DFT results

compound & space group & method & remark & result \\
\hline
orthorhombic nickel(II) arsenate & - & Boltzmann equation in r2SCAN+U+rVV10 & without scattering by spins & lattice thermal conductivity along the least conductive direction at 300 K (BTE, r2SCAN+U) 14.42 W/(m·K); ratio of κ$_{ph}$ along the most conductive direction to that along the least conductive (300 K, Boltzmann equation, r²SCAN+U) 1.27; average κ$_L$ at 300 K (r2SCAN+U+vdW) 16.46 W/(m·K) \\
Sr$_2$VCl$_6$ & C2/m, No. 12 & Boltzmann equation in r2SCAN+U+rVV10 & without scattering by spins & lattice thermal conductivity along the least conductive direction at 300 K (BTE, r2SCAN+U) 1.45 W/(m·K); Tr(κ$_{ph}$)/3 at 300 K from the phonon Boltzmann equation at the r2SCAN+U level 2.73 W/(m·K) \\
YMoO$_3$ & Pnma, No. 62 & Boltzmann equation in r2SCAN+U+rVV10 & without scattering by spins & lattice thermal conductivity along the least conductive direction at 300 K (BTE, r2SCAN+U) 1.88 W/(m·K); ratio of κ$_{ph}$ along the most conductive direction to that along the least conductive (300 K, Boltzmann equation, r²SCAN+U) 1.31; Tr(κ$_{ph}$)/3 at 300 K from the phonon Boltzmann equation at the r2SCAN+U level 2.20 W/(m·K); orientationally averaged lattice contribution to the thermal conductivity for a crystallite size of 20 nm at 300 K (vdW-corrected r2SCAN+U) 1.68 W/(m·K) \\
ScCrBr$_6$ & P-31c, No. 163 & Boltzmann equation in r2SCAN+U+rVV10 & without scattering by spins & lattice thermal conductivity along the least conductive direction at 300 K (BTE, r2SCAN+U) 0.63 W/(m·K); lattice thermal conductivity anisotropy ratio κ$_{max}$/κ$_{min}$ at 300 K (dispersion-corrected r2SCAN+U) 4.54; Tr(κ$_{ph}$)/3 at 300 K from the phonon Boltzmann equation at the r2SCAN+U level 2.11 W/(m·K) \\